* PtTl2 in I4/mcm, tetragonal, (100)-oriented surface: r2SCAN+rVV10 surface energy 0.62 J/m²
* NbB2 in P-3m1, trigonal, (0001)-oriented surface: DFT-r2SCAN surface energy 0.59 J/m²
* CuBe3 in P-4m2, (102) surface: DFT-r2SCAN surface energy 2.40 J/m²
* Cu3Ge2Nb2O12 in C2/m, monoclinic, (001)-oriented surface: r2SCAN+U surface energy 1.11 J/m²